crystal & method & energy relative to the initial configuration [eV] \\
\hline
structure 58873f of the (1F + 1Si + 1H)/Si(001) system & PBEsol & -1.56 \\
HfO2: polar orthorhombic HfO2 with 1 C and 1 Zr added, and 1 Hf and 2 O removed, in charge state +2, structure 357bd7 & PBEsol & -0.40 \\